compound	symmetry	case	functional	magnetic moment [μB per atom]
La3Cr2N6	I4/mmm	moments aligned ferromagnetically	r2SCAN+rVV10	0.26